* C15 Bi₂Cs: r2SCAN+rVV10 bulk modulus 32 GPa
* C₂V₅ (C2/m): r²SCAN density ρ 5.85 g/cm³, E_hull (compound itself excluded from the hull) 61 meV atom⁻¹, E_coh per atom 5.94 eV/atom, total DOS at the Fermi energy 0.52 per eV per atom